Within PET-OMat-S (machine-learned potential), a La_{Ti} center (site 2 of 2) in Ni3Ti-type TiPt3 (1/8 substitution) is found to have an energy of substitution of 0.84 eV.